DFT results

DFT (r2SCAN) predicts that Mg₂Ni₃Rh in R3̄m, #166 has a nickel site moment of 0.13 Bohr magnetons and a rhodium site moment of 0.05 Bohr magnetons.

r2SCAN+rVV10 gives Cs₄PuCl₇ in C2/m, #12 a plutonium site moment of 4.68 Bohr magnetons.

r2SCAN+U predicts that KFeTeO6 in P312 has an iron site moment of 2.76 Bohr magnetons.

r2SCAN+rVV10 predicts that AgOsOCl₄ in P1̄, #2 has a silver site moment of 0.11 Bohr magnetons.

DFT (r2SCAN) predicts that La₂Fe₃Co in R3̄m, #166 has a lanthanum site moment of -0.44 Bohr magnetons, a cobalt site moment of 1.47 Bohr magnetons and an iron site moment of 2.71 Bohr magnetons.

DFT (r2SCAN) predicts that FeNi₁₂As₃ in P4/mmm, #123 has an iron site moment of 3.25 Bohr magnetons.

DFT (r2SCAN) gives Ni5MnSe8 in F-43m a manganese site moment of 3.75 Bohr magnetons.

r2SCAN+U+rVV10 predicts that K3Cr2Cl7 in I4/mmm has a chromium site moment of 3.53 Bohr magnetons.

r2SCAN+U gives Mg2Ni2RhO6 in C2/m a nickel site moment of 1.63 Bohr magnetons and a rhodium site moment of -0.42 Bohr magnetons.

DFT (r2SCAN) gives AcAg2F6 in C2/m a silver site moment of 0.31 Bohr magnetons.

r2SCAN+rVV10 gives Y₅In₂Te₂ in Cmce, #64 an indium site moment of -0.03 Bohr magnetons.

DFT (r2SCAN) predicts that USiSe in I4/mmm, #139 has a uranium site moment of 2.03 Bohr magnetons, a silicon site moment of -0.05 Bohr magnetons and a selenium site moment of -0.06 Bohr magnetons.

DFT (r2SCAN) gives LaNi₃Pd₂ in P6/mmm, #191 a lanthanum site moment of -0.07 Bohr magnetons, a nickel site moment of 0.63 Bohr magnetons and a palladium site moment of 0.09 Bohr magnetons.

DFT (r2SCAN) predicts that NaGdP₄O₁₂ in P2₁/c, #14 has a gadolinium site moment of 6.89 Bohr magnetons.

DFT (r2SCAN) predicts that Mo₂Co₃Ga in P6₃/mmc, #194 has a molybdenum site moment of 0.31 Bohr magnetons, a cobalt site moment of 1.90 Bohr magnetons and a gallium site moment of -0.04 Bohr magnetons.

r2SCAN+rVV10 predicts that Ce5Sb3 in P63/mcm has an antimony site moment of -0.04 Bohr magnetons.

DFT (r2SCAN) gives Ba4SrIn2 in R-3m a strontium site moment of 0.05 Bohr magnetons and an indium site moment of -0.05 Bohr magnetons.

r2SCAN+U+rVV10 gives Tl₂NiI₆ in C2/m, #12 a nickel site moment of 1.13 Bohr magnetons.

DFT (r2SCAN) gives SrMg₂IrGa in P4/mmm, #123 a strontium site moment of 0.06 Bohr magnetons and an iridium site moment of 0.04 Bohr magnetons.

DFT (r2SCAN) gives BaMgRhIn₂ in P4/mmm, #123 a barium site moment of 0.12 Bohr magnetons and a rhodium site moment of 0.19 Bohr magnetons.

DFT (r2SCAN) predicts that LaYFe₄ in F4̄3m, #216 has a lanthanum site moment of -0.45 Bohr magnetons, an yttrium site moment of -0.52 Bohr magnetons and an iron site moment of 2.63 Bohr magnetons.

DFT (r2SCAN) gives Y₃AgC in Pm3̄m, #221 an yttrium site moment of 0.11 Bohr magnetons and a silver site moment of 0.21 Bohr magnetons.

r2SCAN+rVV10 predicts that RbCeBeSe4 in P21/m has a cerium site moment of 0.35 Bohr magnetons.

r2SCAN+rVV10 gives CsAmCl₃ in P4/mbm, #127 an americium site moment of 6.50 Bohr magnetons.

DFT (r2SCAN) predicts that RbNiNp₂S₄ in Cmcm, #63 has a nickel site moment of -0.64 Bohr magnetons and a neptunium site moment of 3.49 Bohr magnetons.

DFT (r2SCAN) predicts that ScAgIn in P6̄m2, #187 has a scandium site moment of 0.26 Bohr magnetons.

DFT (r2SCAN) predicts that Hf₂TaCo in P4/mmm, #123 has a hafnium site moment of -0.06 Bohr magnetons, a tantalum site moment of -0.06 Bohr magnetons and a cobalt site moment of 1.37 Bohr magnetons.

DFT (r2SCAN) predicts that Sc₆AlSn in P4/mmm, #123 has an aluminum site moment of -0.06 Bohr magnetons and a tin site moment of -0.07 Bohr magnetons.

r2SCAN+U gives CeOF in P4/nmm, #129 a cerium site moment of 0.93 Bohr magnetons.

DFT (r2SCAN) gives Co3Ni6Pt in P21/m a platinum site moment of 0.38 Bohr magnetons.

DFT (r2SCAN) gives La2HfFe9 in R-3m a lanthanum site moment of -0.37 Bohr magnetons and a hafnium site moment of -0.59 Bohr magnetons.

DFT (r2SCAN) gives Fe₆NiRh in Cmmm, #65 a nickel site moment of 1.10 Bohr magnetons and a rhodium site moment of 0.99 Bohr magnetons.